reaction HfCp2Cl2(g) + 22/7 SiH2I2(g) → HfSi(s) + 10/7 CpH(g) + SiI4(g) + 10/7 C2H4(g) + 8/7 SiI2(g) + 2 HCl(g) / r2SCAN+rVV10//rev-vdW-DF2 (remark: this method missed its lab check, putting depositions too far uphill) / ΔE_elec of reaction 5.51 eV / Δ_rG at 200 °C, p_i = 1 bar for every gas 3.62 eV / Δ_rG at 300 °C, p_i = 1 bar for every gas 3.21 eV / Δ_rG at 400 °C, p_i = 1 bar for every gas 2.80 eV
reaction Ni(dmap)2(g) + 2 Al(CH3)3(g) + H2(g) → Ni(s) + 2 Al(dmap)(CH3)2(g) + 2 CH4(g), dmap: 1-dimethylamino-2-propoxide / optB88-vdW//rev-vdW-DF2 (remark: this method missed its lab check, putting depositions too far uphill) / ΔE_elec of reaction -5.39 eV / Δ_rG at 200 °C, p_i = 1 bar for every gas -4.91 eV / Δ_rG at 300 °C, p_i = 1 bar for every gas -4.86 eV / Δ_rG at 400 °C, p_i = 1 bar for every gas -4.79 eV